Calculated properties

MnBO3 (R-3); HSE06; calculated band gap: 1.7 eV
Cu2CdGeTe3Se (Cm); r²SCAN+rVV10; hole mass (normal to the bc plane): 0.18 m_e; hole mass (along c): 1.0 m_e; hole mass (along b): 1.1 m_e
Ca2Pd5In (I4/mmm); r2SCAN; resistivity times mean free path along worst axis: 24.8 ×10⁻¹⁶ Ω m²
In3UI2Br6 (C2/m); r²SCAN+U; electron density of states mass: 1.8 m_e; effective density of conduction states at 300 K: 6e+19 per cm³; distance to the next conduction band of its spin: 0.21 eV; hole mass: 33 m_e; hole density of states mass: 13 m_e; effective density of valence states at 300 K: 1.1e+21 per cm³
V4WMn (P2/m); r2SCAN; largest spin moment within a sphere: 2.48 μB
ZnCoFe4O8 (R3m); HSE06; sizes of the largest moments within atomic spheres (Fe): 4.00 μB; sizes of the largest moments within atomic spheres (Co): 2.44 μB; sizes of the largest moments within atomic spheres (O): 0.29 μB
TlGd2Cu3S5 (Cmcm); r2SCAN; nearest neighbours (Cu–S): 2.33 Å; nearest neighbours (Gd–S): 2.68 Å; nearest neighbours (Tl–S): 3.26 Å
C10H12Ag2N2O6S8 (P21/c); r2SCAN; r2SCAN gap without the coupling: 1.74 eV
Y2Rh2Cu15 (R-3m); r2SCAN; reflectance (450 nm): 62 %; reflectance (550 nm): 64 %; reflectance (633 nm): 67 %; reflectance (650 nm): 68 %
In2Zr3Te6 (C2/m); r²SCAN+rVV10; electrons per atom (filled shells, In 5s): 1.8; band centre from the Fermi level (filled shells, In 5s): -4.43 eV; electrons per atom (filled shells, In 5p): 1.2; electrons per atom (filled shells, Zr 4d): 3.0; band centre from the Fermi level (filled shells, Zr 4d): -2.90 eV; electrons per atom (filled shells, Te 5s): 1.7
CsHgF2 (P21/c); r2SCAN; calculated least direct gap: 3.06 eV; calculated band gap with spin-orbit coupling: 3.03 eV
Ag3Zn4 (Immm); r2SCAN; electrons per atom (filled shells, Ag 4d): 9.9; band centre from the Fermi level (filled shells, Ag 4d): -5.49 eV; electrons per atom (filled shells, Zn 3d): 10; band centre from the Fermi level (filled shells, Zn 3d): -7.91 eV
ordered MgRuSn0.5Ge0.5 (P4mm); r2SCAN; absorption of a small sphere in water (400 to 700 nm): 17 μm²/μm³; absorption of a small sphere in water (700 to 1350 nm): 3.9 μm²/μm³
VCoIr2 (P4/mmm); r2SCAN; bulk modulus: 278 GPa
NiSbS (Pmn21); r2SCAN; formation energy: -0.3 eV/atom
SrAg6In2 (P4/mmm); r2SCAN; elastic constant (C11): 92.6 GPa; elastic constant (C12): 30.1 GPa; elastic constant (C13): 64.5 GPa; elastic constant (C33): 85.4 GPa; elastic constant (C44): 32.7 GPa; elastic constant (C66): 8.4 GPa